According to G0W0@ωB97X-D3(BJ)//ωB97X-D3(BJ), gaseous Co(NH2)(iPr-amd) (name: amido(N,N'-diisopropylacetamidinato)cobalt) (remark: not checked against measurements) has an E$_{B}$ of occupied level 13 (numbered from the HOMO, degenerate levels grouped) of 12.0 eV, an E$_{B}$ of occupied level 14 (numbered from the HOMO, degenerate levels grouped) of 12.3 eV, an E$_{B}$ of occupied level 15 (numbered from the HOMO, degenerate levels grouped) of 12.3 eV, an E$_{B}$ of occupied level 16 (numbered from the HOMO, degenerate levels grouped) of 12.4 eV, an E$_{B}$ of occupied level 17 (numbered from the HOMO, degenerate levels grouped) of 12.4 eV and an E$_{B}$ of occupied level 18 (numbered from the HOMO, degenerate levels grouped) of 12.4 eV.
According to G0W0@ωB97X-D3(BJ)//ωB97X-D3(BJ), gaseous Si(NEt2)(OMe)3 (name: (diethylamino)trimethoxysilane) has an E$_{B}$ of occupied level 13 (numbered from the HOMO, degenerate levels grouped) of 14.6 eV, an E$_{B}$ of occupied level 14 (numbered from the HOMO, degenerate levels grouped) of 14.9 eV, an E$_{B}$ of occupied level 15 (numbered from the HOMO, degenerate levels grouped) of 15.3 eV, an E$_{B}$ of occupied level 16 (numbered from the HOMO, degenerate levels grouped) of 15.5 eV, an E$_{B}$ of occupied level 17 (numbered from the HOMO, degenerate levels grouped) of 16.0 eV and an E$_{B}$ of occupied level 18 (numbered from the HOMO, degenerate levels grouped) of 16.4 eV.
At the G0W0@ωB97X-D3(BJ)//ωB97X-D3(BJ) level, gaseous TeO2F (name: fluorodioxotellurium) (remark: not checked against measurements) shows an E$_{B}$ of occupied level 13 (numbered from the HOMO, degenerate levels grouped) of 20.8 eV, an E$_{B}$ of occupied level 14 (numbered from the HOMO, degenerate levels grouped) of 29.0 eV, an E$_{B}$ of occupied level 15 (numbered from the HOMO, degenerate levels grouped) of 29.7 eV, an E$_{B}$ of occupied level 16 (numbered from the HOMO, degenerate levels grouped) of 30.4 eV, an E$_{B}$ of occupied level 17 (numbered from the HOMO, degenerate levels grouped) of 32.0 eV and an E$_{B}$ of occupied level 18 (numbered from the HOMO, degenerate levels grouped) of 37.0 eV.
At the G0W0@ωB97X-D3(BJ)//ωB97X-D3(BJ) level, gaseous ZrCpCl (name: chloro(cyclopentadienyl)zirconium) (remark: not checked against measurements) shows an E$_{B}$ of occupied level 13 (numbered from the HOMO, degenerate levels grouped) of 27.3 eV, an E$_{B}$ of occupied level 14 (numbered from the HOMO, degenerate levels grouped) of 35.5 eV and an E$_{B}$ of occupied level 15 (numbered from the HOMO, degenerate levels grouped) of 36.7 eV.